Calculated properties

Within hybrid DFT (HSE06), Ag₃Ba₂Se₂Te₂ (I4/mmm) (remark: doubtful: it includes the strain energy of another functional's geometry) is found to have a ΔHf of -0.87 eV per atom.

Within hybrid DFT (HSE06), Cd₃Cr (Pm3̄m) (remark: not the ground state; doubtful: it includes the strain energy of another functional's geometry) is found to have a ΔHf of 0.04 eV per atom.

Within hybrid DFT (HSE06), Cd₂Au₃PdCa₂ (P3m1) is found to have a ΔHf of -0.61 eV per atom.

Within hybrid DFT (HSE06), In₂Cd₂AuRu (P4/mmm) is found to have a ΔHf of 0.02 eV per atom.

Within DFT (r2SCAN), SrCs₂ClI₃ (Immm) is found to have a ΔHf of -2.13 eV per atom.

Mo₂Re₄NbTa (P4̄m2) was studied in SCAN (remark: doubtful: it includes the strain energy of another functional's geometry), where its ΔHf equals -0.11 eV per atom.

Within DFT-PBEsol, VCo₂GeSi₂ (P4/mmm) is found to have a ΔHf of -0.35 eV per atom.

Within LAK, ZnNiY₂O₆ (R3̄) (remark: doubtful: it includes the strain energy of another functional's geometry) is found to have a ΔHf of -2.60 eV per atom.

Lu₂SeO₅ (Aem2) was studied in r²SCAN+D3(BJ), where its ΔHf equals -2.76 eV per atom.

Within DFT (r2SCAN), Sn₄PtNiFe₂V₄ (I4̄) is found to have a ΔHf of -0.09 eV per atom.

SnGe₂Si₂ (Imm2) was studied in DFT (r2SCAN), where its ΔHf equals 0.09 eV per atom.

Pt₂TiTa (P4/mmm) was studied in DFT (LDA), where its ΔHf equals -0.67 eV per atom.

Within DFT (LDA), AlW₂Ta (Fm3̄m) (remark: doubtful: it includes the strain energy of another functional's geometry) is found to have a ΔHf of 0.14 eV per atom.

Within DFT (LDA), Mn6GaGe (P-6m2) (remark: doubtful: it includes the strain energy of another functional's geometry) is found to have a ΔHf of 0.43 eV per atom.

Pt₄SiGe₃ (Pmm2) was studied in DFT-PBEsol, where its ΔHf equals 0.37 eV per atom.

Within DFT-PBEsol, Cs4Pd2Te3Se (C2/m) (Cm order with 0% unlike pairs) is found to have a ΔHf of -0.84 eV per atom.

Ga₃CuSc₃Ge₂ (P6̄2m) was studied in DFT-PBEsol, where its ΔHf equals -0.65 eV per atom.

MgB₂S₄ (I4/m) was studied in SevenNet-l3i5 (machine-learned potential), where its ΔHf equals -0.63 eV per atom.

Na2O (P-3m1) was studied in PBEsol+D3(BJ) (remark: doubtful: it includes the strain energy of another functional's geometry), where its ΔHf equals -1.13 eV per atom. Experimentally, Na2O (anti-fluorite, Fm-3m) has a formation enthalpy of -99.4 kcal/mol (298 K).

Within AM05, Zn₅Hg₃S₆Se₂ (P3m1) (remark: doubtful: it includes the strain energy of another functional's geometry) is found to have a ΔHf of -0.45 eV per atom.

Within DFT (r2SCAN), ReLi₂Se₃ (R3̄c) is found to have a ΔHf of -0.66 eV per atom.

Within DFT-PBEsol, K₂BrI (P4/mmm) is found to have a ΔHf of -1.74 eV per atom.

CoW₄Ta₅ (P4/mmm) was studied in hybrid DFT (HSE06), where its ΔHf equals -0.03 eV per atom.

Within PET-OMat-S (machine-learned potential), Ga₃AuZr₂ (R3̄m) is found to have a ΔHf of -0.53 eV per atom.